First-principles data

alpha-CdSO4 in Pmn21, (100) surface, 13.2 Å film
functional: HSE06@PBE
conduction band minimum below the vacuum level: 4.40 eV

tetragonal SnO, Sb substituting for Sn, 1 in 16
functional: PET-OMat-S (machine-learned potential)
remark: doubtful: it includes the strain energy of another functional's geometry
substitution energy E$_{sub}$: 1.04 eV

MgIn$_2$Sb in Cm, (010) surface plane, 8.2 Å film
functional: PBE+D3(BJ)
density of states N(E) averaged over approximately E$_F$ ± 0.2 eV: 0.371 states/eV per atom

bcc Fe in Im-3m, (110) surface, 12.0 Å film
functional: PBEsol
magnetization M: 2.32 μB per atom